Computed values

Hf3Ga4O12 [C2/m]
functional: hybrid DFT (HSE06)
calculated electronic band gap: 5.06 eV

Mg3Zr4Si2 [Amm2]
functional: DFT (r2SCAN)
calculated electronic band gap: 0.00 eV